We ran r²SCAN+D3(BJ) on Sn$_3$Ta$_2$Te$_{10}$ (#164) (+1% biaxial strain in the (0001) plane) and found that its strain normal to the (0001) plane is -0.725 %. We ran HSE on Cd$_6$MgS$_7$ (#160) (+1.5% biaxial strain in the (0001) plane) and found that its strain normal to the (0001) plane is -1.315 %.